compound & space group & system & method & surface formation energy [J/m2] \\
\hline
Ca6CdMnO8 & P4/mmm & (111) surface & r2SCAN+U & 1.7 \\